Within rev-vdW-DF2, CH2CCHCHCHCHCC on θ-CuAl2(101), Al/Cu termination is found to have a shortest C–Al bond length between adsorbate and surface of 2.00 Å, a shortest C–Cu bond length between adsorbate and surface of 2.06 Å and a longest C-C bond length in the adsorbate of 1.51 Å.